When orthorhombic chromium(IV) oxide (CrO₂) (Pnma) is calculated with DFT-r2SCAN, the DOS near EF (about ±0.4 eV) is 0.344 states/eV per atom, the spin polarization P close to the Fermi level is 100 % and the maximum atom-resolved spin moment is 2.250 Bohr magnetons.
When a neutral Cu interstitial in InGa2B2Sb5 (Cm) (30-atom cell) is calculated with DFT-r2SCAN, the DOS near EF (about ±0.4 eV) is 0.181 states/eV per atom.
We ran optB88-vdW on Fe at the Ni position in cubic Ni₄AgIn (F4̄3m) (1 in every 16 substituted) and found that its DOS near EF (about ±0.4 eV) is 0.995 states/eV per atom, its spin polarization P close to the Fermi level is -4.69 %, its net spin magnetisation per cell is 3.27 Bohr magnetons and its maximum atom-resolved spin moment is 2.611 Bohr magnetons.
We ran DFT-r2SCAN on Mn at the Ru position in hexagonal Ba₃ZrRu₂O₉ (P6₃/mmc) (1 in every 4 substituted) (remark: doubtful: the cells may be in different spin or electronic states, so their differences needn't come from the stated change) and found that its DOS near EF (about ±0.4 eV) is 0.252 states/eV per atom.
We ran DFT-PBEsol on Pd at the Rh position in tetragonal NbRh (P4/mmm) (x_Pd = 25%) and found that its DOS near EF (about ±0.4 eV) is 0.810 states/eV per atom.
When Ga substituting for Al (10-fold site) in FeAl3Si2 (Pbcn) (1 in 12) is calculated with rMS-RPBEl, the DOS near EF (about ±0.4 eV) is 0.266 states/eV per atom.
When substitutional Pb (12-fold site) in cubic wolfram (W) (Pm3̄n) (1 in every 32 substituted) is calculated with optB86b-vdW, the DOS near EF (about ±0.4 eV) is 0.570 states/eV per atom.
When monoclinic Lu₂PdPtSi₂ (Pc) is calculated with DFT-r2SCAN, the DOS near EF (about ±0.4 eV) is 0.512 states/eV per atom and the ΔH_mix relative to LuPtSi (I41md) and LuPdSi (I41md) is -0.732 meV atom⁻¹.
We ran v2-sregTM on Ta substituting for Nb (6-fold site) in CaNb3O6 (Immm) (1 in 12) and found that its DOS near EF (about ±0.4 eV) is 0.364 states/eV per atom.
When a neutral Zr-on-Hf antisite in tetragonal HfZr₃CN₃ (P4mm) (periodic cell with 32 atoms) is calculated with MS1, the DOS near EF (about ±0.4 eV) is 0.283 states/eV per atom.
When Al substituting for In (next to 4 N) in In4N3As (Cm) (1 in 16) is calculated with SG4, the DOS near EF (about ±0.4 eV) is 0.096 states/eV per atom.
When the neutral Fe vacancy (site 1 of 2) in 6H-BaFeO₃ (periodic cell with 30 atoms) is calculated with r²SCAN+rVV10, the DOS near EF (about ±0.4 eV) is 0.361 states/eV per atom, the spin polarization P close to the Fermi level is 25.19 %, the net spin magnetisation per cell is 16.16 Bohr magnetons and the maximum atom-resolved spin moment is 3.679 Bohr magnetons.
When PtAu11Sn12Sb12 (R3) is calculated with r²SCAN+rVV10, the DOS near EF (about ±0.4 eV) is 0.446 states/eV per atom.
We ran r²SCAN+rVV10 on Mo at the Mn position in orthorhombic MnGaAl (Amm2) (1 in every 12 substituted) and found that its DOS near EF (about ±0.4 eV) is 0.421 states/eV per atom, its spin polarization P close to the Fermi level is -17.32 %, its net spin magnetisation per cell is 22.13 Bohr magnetons and its maximum atom-resolved spin moment is 2.815 Bohr magnetons.
When Ir at the Ga position in MAX-phase V₂GaC (x_Ir = 25%) is calculated with DFT-r2SCAN, the DOS near EF (about ±0.4 eV) is 0.533 states/eV per atom.
When orthorhombic Fe₂Pt₃Al (Cmmm) is calculated with mBEEF, the DOS near EF (about ±0.4 eV) is 0.550 states/eV per atom, the spin polarization P close to the Fermi level is -56.05 % and the maximum atom-resolved spin moment is 3.239 Bohr magnetons.